DFT results

K-for-Ni substitution in amorphous Ni$_{50}$Ta$_{50}$, sample mean, one value per site by r2SCAN (remark: a learned potential made the glass) -> Bader charge of K 0.46 e, Bader volume of K 13.4 Å³, magnetic moment of K 0 μB, distance from K to its nearest atom 2.55 Å
C (space group Fd-3m), Na on C's site, charge -2, spin 1/2, about C3v symmetry, nucleus: Na with 12 C at 1.86 to 2.57 Å, part of the defect, 1.86 Å from the atom with the most spin by r²SCAN on HSE06 geometries -> quadrupole coupling eQVzz/h of ²³Na 8.86 MHz, net spin on the atom (in its Voronoi cell) 0.051 electrons
reaction Hf(CH3)(Cp)* → Hf(CH3)* + (Cp)* on Si-terminated HfSi(210) (axes b < c < a) by optB88-vdW//rev-vdW-DF2 (remark: the same calculation in rev-vdW-DF2 missed its lab check; the saddle has no imaginary mode on a rigid slab; the barrier may be too low, as DFT didn't follow the whole path; a much lower path may exist; DFT didn't follow the whole path) -> activation barrier from the adsorbed reactant 2.18 eV
disilicon dinitride oxide, recoiling Si atom, in sinoite (c < b < a), an atom bonded to 3 N and 1 O in a 200-atom cell at 0 K, recoiling about 3° off a bond toward the bonded neighbour, 3° off-bond, 97° from the c axis, 0.1 Å from the O atom 1.6 Å ahead by r²SCAN molecular dynamics -> farthest excursion of the struck atom (after a recoil of 11.9 eV) 0.57 Å, farthest excursion of the struck atom (after a recoil of 14.3 eV) 0.61 Å, farthest excursion of the struck atom (after a recoil of 17.2 eV) 0.65 Å, farthest excursion of the struck atom (after a recoil of 20.6 eV) 0.70 Å, farthest excursion of the struck atom (after a recoil of 24.8 eV) 1.01 Å, farthest excursion of the struck atom (after a recoil of 29.7 eV) 1.02 Å
cubic Sc2O3 (space group Ia-3), N on O's site, charge +4, C1 symmetry by RPBE at r²SCAN's lattice -> mean distance from N to 2 O neighbours (for the defect's N) 1.373 Å
In$_{2}$O$_{3}$:Zr (Ia-3, [Zr] = 4.8×10²⁰ cm⁻³, 1.56% of In sites), ordered array of neutral impurities, 6 nearest-neighbor O, pure host's r2SCAN lattice, local symmetry 2, spin-orbit coupling neglected by r2SCAN (remark: not checked against measurements; another form is close in energy, and other methods may prefer it) -> Fermi level above the conduction band edge 0.825 eV
glassy CaMgSi$_{2}$O$_{6}$, reaction Ca-O + HF → Ca-F + H-O of one molecule with one Ca-O bond, a single representative Ca–O bond, 2.36 Å, whose attacked Ca has 6 O nearest neighbours and whose leaving O has 1 Si, 1 Mg and 1 Ca at angles of 104° and 129° to it by r²SCAN on r²SCAN+rVV10 geometries (remark: the same calculation in r2SCAN+rVV10 missed its lab check on reaction energies; a learned potential made the glass; other bonds change too; the search is unsure in glasses with a metal; the attacked bond doesn't fully break) -> reaction energy (from the free gas and the empty glass, negative if favourable) -0.07 eV
(111) surface of TiN with a full NH overlayer where the next nitrogen layer would lie, surface N atom (bonded to 3 Ti, and to Al of the adsorbate; 0.1 Å above the adsorbate-free surface's top heavy atom) beside intact adsorbed AlCl3, at a coverage of 1.08/nm² by r²SCAN+rVV10 (remark: an idealized termination; a bond of the surface opens) -> shortest bond length N-Ti 2.03 Å, longest bond length N-Ti 2.04 Å, bond length N-Al (to the adsorbate) 1.86 Å
4H-SiC(0001) slab whose top Si atoms each carry one OH, ordered monolayer of the aminosilane C16H34F3NSi (O-H* + R-SiMe2(NMe2) → O-SiMe2R* + HNMe2, R = 12,12,12-trifluorododecyl), grafting density 2.44 molecules/nm², 1 per simulation cell by rev-vdW-DF2 (remark: on the hexagonally stacked one of this polytype's two terraces) -> number of gauche bonds in the tails 1 per cell, mean number of bonds to the surface 1 per molecule, bond length from the molecule's Si to the surface's O 1.68 Å
reaction SiH2I2* → SiHI2* + H* on Si-terminated IrSi(011) (axes b < a < c) precovered with 4.4 PF3 per nm², supercell area of 1.57 nm² by harmonic transition-state theory on r²SCAN+rVV10//rev-vdW-DF2 (remark: the same calculation in rev-vdW-DF2 missed its lab check on clean surfaces' barriers; the barrier may be too low, as DFT didn't follow the whole path) -> log10 of the forward rate constant in s⁻¹ (200 °C) -1.9, log10 of the forward rate constant in s⁻¹ (300 °C) 0.6, log10 of the forward rate constant in s⁻¹ (400 °C) 2.3, log10 of the reaction probability per collision from the gas (300 °C, if the layer doesn't block it) -13.0
tetragonal PbTiO$_{3}$(001) thin film (space group P4mm) with silver (001) top and bottom electrodes shorted together, 16 cation planes thick, ending in TiO2 below and PbO above, fcc Ag strained to fit the film, abrupt single-domain model, polarized toward the top interface, reached by spontaneous reversal from the opposite polarity, at the interface that the polarization points away from by r²SCAN+rVV10 (remark: not checked against measurements; the electrode is strained by up to 5.0%; the film reconstructed here) -> distance from the film's outermost cations to the electrode's first plane 2.57 Å, buckling of the electrode's first plane 0.02 Å, Bader charge of the nearer half of the electrode 2.31 e/nm², mean Bader charge of the film's outermost O -1.19 e, greatest height of the film's O beyond its outermost cations 0.34 Å
monoclinic (P21/c) Hf0.5Zr0.5O2 with Pr on 6.25% of the cation sites and compensating vacancies on 1.56% of the O sites, stress-free, one quasi-random Hf15Zr15Pr2O63 cell by LDA (remark: not checked against measurements) -> shortest edge of the pseudocubic cell 5.102 Å, middle edge of the pseudocubic cell 5.188 Å, longest edge of the pseudocubic cell 5.254 Å
CH$_{3}$CNCH$_{2}$(ads) → CH$_{3}$CNCH(ads) + H(ads) on CoSi$_{2}$(110) with mixed Co/Si termination by harmonic transition-state theory on RPBE//rev-vdW-DF2 -> log10 of the forward rate constant in s⁻¹ (200 °C) 3.0, log10 of the forward rate constant in s⁻¹ (300 °C) 4.8, log10 of the forward rate constant in s⁻¹ (400 °C) 6.0, log10 of the backward rate constant in s⁻¹ (300 °C, per site at unit coverages) 7.6
Al$_{0.67}$Sc$_{0.33}$N:Zn,Ti (8.33 and 8.33 cat%, respectively), layered hexagonal structure with the layers fixed flat, relaxed lattice parameters and positions (zero stress), one Al$_{24}$Sc$_{16}$Ti$_{4}$Zn$_{4}$N$_{48}$ SQS, no configurational averaging by HSE06 on r²SCAN+rVV10 geometries (remark: not checked against measurements) -> highest filled level relative to the wurtzite phase's (aligned at the anions) 0.74 eV, lowest empty level relative to the wurtzite phase's (aligned at the anions) -0.36 eV
β-Si$_{3}$N$_{4}$(0001) with respective NH$_{2}$ and NH surface densities of 6.0 and 6.0 nm⁻², reaction N-GaEt2* + NH3 + NH3 → N-GaEt(NH2)* + C2H6 + NH3 (co-reactant's ligand exchange; following N-H* + GaEt3 → N-GaEt2* + C2H6; the grafted Ga is bonded to one N and one NH2 of the surface), cell area 1.50 nm² by r²SCAN+rVV10 (remark: other bonds change too) -> length of the new Ga-N bond in the product 1.83 Å
amorphous In-Ga-Zn oxide (In:Ga:Zn = 2:1:2), O atom (neighbours Ga at 1.85 Å (which has 4 O), Zn at 2.04 Å (4 O), In at 2.07 Å (5 O); 1.38 Å from the defect) at an O vacancy (charge +2; the missing O was bonded to 2 In and 1 Ga; nearest metals Ga at 2.0 Å, In at 2.4 Å, In at 2.4 Å, Zn at 3.1 Å and Ga at 3.3 Å) by r²SCAN with half a core hole (remark: such values missed their lab check; a learned potential made the glass) -> shift of the onset of the O K-edge absorption (relative to the same atom without the defect) -0.15 eV, shift of the centroid of the O K-edge absorption (relative to the same atom without the defect) 0.56 eV
surface-bound Al(C$_{2}$H$_{5}$)F$_{2}$ on aluminum-terminated Ni$_{2}$Al$_{3}$(10-11) by RPBE//rev-vdW-DF2 (remark: the same calculation in rev-vdW-DF2 missed its lab check on binding energies) -> harmonic free energy of adsorption at 10 Pa (200 °C) -0.37 eV, harmonic free energy of adsorption at 10 Pa (300 °C) -0.10 eV, harmonic free energy of adsorption at 10 Pa (400 °C) 0.17 eV
niobium metal (space group Im-3m, no. 229), B trapped at a vacancy by r2SCAN (remark: not checked against measurements) -> log10 of the vacancies per host atom needed to trap half of the B (100 °C) -20.8, log10 of the vacancies per host atom needed to trap half of the B (400 °C) -12.4, log10 of the vacancies per host atom needed to trap half of the B (800 °C) -8.5
2H-MoSe2 (P63/mmc) with Sb on 1% of the Se sites (3.2×10²⁰ cm⁻³), bulk layered crystal, periodic array of neutral dopants, at the undoped r2SCAN+rVV10 lattice, no spin-orbit coupling by LAK on r²SCAN+rVV10 geometries (remark: the same calculation in HSE06 missed its lab check) -> optical effective mass along c (undoped host with as many holes in rigid bands) 1.14 m_e, optical effective mass perpendicular to c (undoped host with as many holes in rigid bands) 0.869 m_e
N on O's site near the interface of amorphous HfO2 on amorphous InGa3Zn2O8, 0.6 Å into the amorphous InGa3Zn2O8 from interface 1, at a site bonded to 1 Ga + 1 Hf + 1 Zn by r2SCAN (remark: one site in one model; the glass itself may hold the carrier; includes a wider rearrangement of the stack; not converged with the cell's size; an unsure charge correction; the same calculation in HSE06 missed its lab check) -> transition level above valence band of amorphous InGa3Zn2O8 (+5/+3) 1.01 eV
platinum silicide (space group Pnma, no. 62), free-standing 1.35 nm diameter [010] nanowire, 34-atom Pt$_{17}$Si$_{17}$ repeat unit, axial transport at 300 K by PBEsol + non-self-consistent spin-orbit coupling on rescaled r²SCAN geometries (remark: not checked against measurements) -> ballistic conductance 8.32 G₀, ballistic conductance per cross-sectional area 0.458 ×10¹⁵ S/m², ratio to the bulk's ballistic conductance per area 1.13, ratio to the bulk's conductivity (at the same constant relaxation time) 0.706
the reaction N2H4* → 2 NH2* on Ru(0001) precovered with 1.3 dmbd per nm², 1.59 nm² cell, dmbd: 2,3-dimethylbutadiene by r²SCAN+rVV10//rev-vdW-DF2 (remark: the same calculation in rev-vdW-DF2 missed its lab check on clean surfaces' barriers; any barrier to entering the layer is left out) -> energy of the transition state relative to the gas-phase reactant -1.15 eV
the gas-phase abstraction Cu(Me-amd) + NH2 → Cu(CH3NC(CH3)NCH2) + NH3, Me-amd: N,N'-dimethylacetamidinate by ωB97X-D3(BJ) -> C-H distance (reacting bond in the first reactant) 1.10 Å, C-H Mayer bond order (reacting bond in the first reactant) 0.97, Hirshfeld charge on the Cu in the first reactant 0.38 e, Hirshfeld charge on the C at the reaction site in the first reactant -0.08 e
gas-phase dissociation AsCl2(hmds) → AsCl(hmds) + Cl, hmds: bis(trimethylsilyl)amido by ωB97M-V//ωB97X-D3(BJ) (remark: not checked against measurements) -> bond dissociation energy at 0 K 3.22 eV